Na<sub>2</sub>Ga<sub>2</sub>Ge (Cmcm) by r2SCAN → net moment 0.00 μB per atom
MnGe2 (I4/mcm) by r2SCAN+DMFT at 600 K with a fixed double counting, paramagnetic, from the conductivity under 0.5 eV → plasma energy of the conductivity under 0.5 eV by DMFT 4.09 eV
ZrCuSn (Pnma) by the bands' velocities (r2SCAN, with PBEsol's spin-orbit correction) → plasma energy in r2SCAN, with any correction for spin-orbit coupling 3.18 eV
MgIn<sub>10</sub>O<sub>16</sub> (R3m) by r2SCAN → net moment 0.00 μB per atom
strontium lutetium oxide(0 0 1) slab (Pnma) by r2SCAN → ionization potential 5.05 eV
AgZn<sub>2</sub>GaSe<sub>4</sub> (I-42m) by r2SCANh → electronic permittivity 6.55, lowest optical vibration at Γ 47 cm⁻¹, highest vibration at Γ, with the longitudinal shift 274 cm⁻¹
C15 KBi<sub>2</sub> by r2SCAN+rVV10 → plasma frequency along a 6.82 eV, plasma frequency along b 6.82 eV, plasma frequency along c 6.82 eV, highest plasma frequency of any direction 6.82 eV
YIrGe (Pnma) by r2SCAN → density 10.49 g/cm³, energy above competing phases -34 meV/atom, cohesive energy 6.06 eV/atom, states at Fermi level 0.32 per eV per atom